Formula, Symmetry, Functional, Remark, Magnetization M [μB per atom]
LiB, R-3m, r2SCAN+D4, -, 0.00
Ti3BN, Pnma, r2SCAN meta-GGA, -, 0.00
Ga3Al2O6(AsO4), C2/m, r2SCAN+rVV10, -, 0.00
Ti5Re3OsPd, P4/mmm, r2SCAN meta-GGA, -, 0.00
SnS2, R-3m, HSE06+D3, -, 0.00
Ni11Pd6Au4, C2/m, r2SCAN meta-GGA, the magnetic order is undecided, 0.47
CaNdAlO4, Cmmm, r2SCAN meta-GGA, 4f moments left out, 0.00
Mg2AsN3, Cmc21, r2SCANh, -, 0.00
CaCu2S2, P-3m1, r2SCAN+rVV10, -, 0.00
fluorite-type CuAl2, Fm-3m, r2SCAN meta-GGA, -, 0.00
Ca2Pd3O8, C2/m, r2SCAN meta-GGA, -, 0.00
BeCdSn2As4, I-42m, r2SCAN+rVV10, -, 0.00
NaIrO3, R-3, r2SCAN meta-GGA, -, 0.00
MgAl2SiN4, Pmn21, r2SCAN meta-GGA, -, 0.00
KHf12B16Bi7, P3m1, r2SCAN+rVV10, the magnetic order is undecided, 0.03
ZrNi3Ga2, P63/mmc, r2SCAN meta-GGA, the magnetic order is undecided, 0.00